## freestanding HfO2 membrane with (001) faces and 6 cation layers, derived from the polar oIII polymorph (Pca2_1), c-polar, 1×2 cell, 2 OH⁻ on the +P face and 2 H⁺ on the −P face, 1 Nb-for-Hf and 1 N-for-O per 52 Å² cell, dopants in the surface cation layer at the −P end
r2SCAN+rVV10 results
remark: not checked against measurements
average effective coordination number of Nb: 3.9